Calculated properties

A surface Hf atom (bonded to 5 O, and to Cl of the adsorbate; 1.2 Å below the adsorbate-free surface's top heavy atom; one of 2 alike) beside reacted AlCl3 (split into AlCl2 (on Hf and O) and Cl (on Hf)) on clean (001) face of HfO$_2$ in the monoclinic phase (areal coverage of 0.95 per square nanometer) was studied in HSE06 ΔSCF on r2SCAN+rVV10 geometries (remark: its lab check passed, but had no case like this; the surface is metastable, as it has a lower form; its calibration, in a metal, may not carry over; other products may be lower; less sure for a transition metal in a compound), where its core-level Hf 4f7/2 binding energy (from the vacuum level of the adsorbate-free surface, calibrated to one measured line) equals 22.20 eV.

Within r2SCAN ΔSCF on r2SCAN+rVV10 geometries, a Hf atom (in Cl3Hf; bonded to 3 Cl, and to As of the surface) of the adsorbed product of the step HfCl4 → HfCl3* + Cl* on clean InAs(110) (areal coverage of 0.64 per square nanometer) (remark: its lab check passed, but had no case like this; its calibration, in a metal, may not carry over; the product may have lower forms; less sure, as electrons probably drifted into a level that the hole pulls down; less sure for a transition metal in a compound) is found to have a core-level Hf 4f7/2 binding energy (from the vacuum level of the adsorbate-free surface, calibrated to one measured line) of 21.90 eV.

Within r2SCAN ΔSCF on r2SCAN+rVV10 geometries, a Hf atom (bonded to 4 O, and to 2 O of the surface) of intact adsorbed Hf(OMe)4 on hydroxyl-covered anatase TiO$_2$(001) with a terminal OH density of 4.7 × 10¹⁴ cm⁻² (areal coverage of 0.78 per square nanometer) (remark: its lab check passed, but had no case like this; the real surface's full reconstruction is left out; its calibration, in a metal, may not carry over; less sure for a transition metal in a compound) is found to have a core-level Hf 4f7/2 binding energy (from the vacuum level of the adsorbate-free surface, calibrated to one measured line) of 22.26 eV.

A Hf atom (in C6H16HfN2; bonded to 2 N, and to 3 O of the surface) of the adsorbed product of the step O-H* + O-Hf(NEtMe)3* → (O)2Hf(NEtMe)2* + HNEtMe (earlier: Hf(NEtMe)4 binds at O-H and loses NEtMe as HNEtMe) on amorphous Ta$_2$O$_5$ with 4.7 OH groups/nm² (areal coverage of 0.79 per square nanometer) was studied in HSE06 ΔSCF on r2SCAN+rVV10 geometries (remark: its lab check passed, but had no case like this; one small patch, and a learned potential made the glass; the surface is metastable, as it has a lower form; its calibration, in a metal, may not carry over; the product may have lower forms; less sure for a transition metal in a compound), where its core-level Hf 4f7/2 binding energy (from the vacuum level of the adsorbate-free surface, calibrated to one measured line) equals 20.42 eV.

Within r2SCAN ΔSCF on r2SCAN+rVV10 geometries, a Hf atom (in C4H12HfN2; bonded to 2 N, and to 3 O of the surface) of the adsorbed product of the step O-H* + O-Hf(NMe2)3* → (O)2Hf(NMe2)2* + HNMe2 (earlier: Hf(NMe2)4 binds at O-H and loses NMe2 as HNMe2) on amorphous InGaZnO4 with 6.9 OH per nm² (coverage 0.86 per nm²) (remark: its lab check passed, but had no case like this; one small patch, and a learned potential made the glass; the surface is metastable, as it has a lower form; its calibration, in a metal, may not carry over; the product may have lower forms; less sure for a transition metal in a compound) is found to have a core-level Hf 4f7/2 binding energy (from the vacuum level of the adsorbate-free surface, calibrated to one measured line) of 20.09 eV.

A Hf atom (in C12H33HfN4; bonded to 4 N, and to O of the surface) of reacted Hf(NEtMe)4 (turned into C12H33HfN4 (with H from the slab, on O)) on (0001) face of beta-Si$_3$N$_4$ bearing 6.0 OH and 6.0 NH species per square nanometre (areal coverage of 0.67 per square nanometer) was studied in PBEsol ΔSCF on r2SCAN+rVV10 geometries (remark: its lab check passed, but had no case like this; the surface is metastable, as it has a lower form; its calibration, in a metal, may not carry over; other products may be lower; less sure for a transition metal in a compound), where its core-level Hf 4f7/2 binding energy (from the vacuum level of the adsorbate-free surface, calibrated to one measured line) equals 21.03 eV.

Within PBEsol ΔSCF on r2SCAN+rVV10 geometries, a Hf atom (bonded to 4 N) of intact adsorbed Hf(NEt2)4 on clean Mo(110) (areal coverage of 0.65 per square nanometer) (remark: its lab check passed, but had no case like this; its calibration, in a metal, may not carry over; less sure for a transition metal in a compound) is found to have a core-level Hf 4f7/2 binding energy (from the Fermi level, calibrated to one measured line) of 15.28 eV.

A Hf atom (in C6H16HfN2; bonded to 2 N, and to 4 O of the surface) of the adsorbed product of the step O-H* + O-Hf(NEtMe)3* → (O)2Hf(NEtMe)2* + HNEtMe (earlier: Hf(NEtMe)4 binds at O-H and loses NEtMe as HNEtMe) on hydroxylated ($\bar{1}$11) surface of monoclinic ZrO$_2$ with 4.5 bridging OH groups per nm² (areal coverage of 0.75 per square nanometer) was studied in PBEsol ΔSCF on r2SCAN+rVV10 geometries (remark: its lab check passed, but had no case like this; its calibration, in a metal, may not carry over; the product may have lower forms; less sure for a transition metal in a compound), where its core-level Hf 4f7/2 binding energy (from the vacuum level of the adsorbate-free surface, calibrated to one measured line) equals 19.66 eV.